Simulation summary

monoclinic PdSe3Sn (C2/m, #12), V_Pd^{0} center, 30-atom cell; DD-r²SCANH; net spin magnetisation per cell 2 Bohr magnetons; largest on-site spin moment 0.276 Bohr magnetons
trigonal BeSe (P-3m1, #164), As_Se center, 1 in 18; r²SCAN+rVV10 (remark: doubtful: the moment doesn't fit the electron count, so bands are partly filled on this k-mesh); net spin magnetisation per cell 0.778 Bohr magnetons; largest on-site spin moment 0.151 Bohr magnetons
orthorhombic Ca2GeO4 (Fddd, #70), Ga_Ge center, 1 in 6; GGA-PBEsol; net spin magnetisation per cell 0.999 Bohr magnetons; largest on-site spin moment 0.141 Bohr magnetons
zircon-type O4ScV, Pd_V center, 1 in 8; LDA+U; net spin magnetisation per cell 1.001 Bohr magnetons; largest on-site spin moment 0.367 Bohr magnetons
triclinic Br6CsLi2Y (P1, #1), Cd_Li center (site 2 of 2), 1 in 6; r²SCAN; net spin magnetisation per cell 1 Bohr magnetons; largest on-site spin moment 0.400 Bohr magnetons
orthorhombic Hf2IrO8W (Cmmm, #65), B_i^{0} center, 24-atom cell; GGA-PBEsol (remark: doubtful); net spin magnetisation per cell 0.000 Bohr magnetons; largest on-site spin moment 0.000 Bohr magnetons
rhombohedral AgCa3S8Y3 (R-3m, #166), V_Y^{0} center, 30-atom cell; MS1; net spin magnetisation per cell 1 Bohr magnetons; largest on-site spin moment 0.263 Bohr magnetons
monoclinic CdMg3O7Zn3 (Cm, #8), V_Mg^{0} center (site 3 of 3), 28-atom cell; r²SCAN; net spin magnetisation per cell 2 Bohr magnetons; largest on-site spin moment 0.464 Bohr magnetons